[PET-OMat-S (machine-learned potential)] hexagonal MoTaC2 (space group P63/mmc): bulk modulus K = 321 GPa
[HISS+SOC] rhombohedral BeZn3Te4 (space group R3m): calculated smallest direct gap = 2.661 eV
[HSE06] rhombohedral NiMoO3 (space group R-3) (remark: doubtful: the run may have ended in a false, metastable or unconverged electronic or spin state): calculated bandgap energy = 0.00 eV
[HSE06] orthorhombic BaTl2Te4 (space group Cccm): theoretical density = 6.348 g/cm3, average nearest-neighbor distance = 2.957 Å, unit-cell parameter a = 7.318 Å, b = 12.18 Å, cell parameter along the c axis = 12.40 Å, average of the 4 shortest interatomic distances from the Tl site = 2.883 Å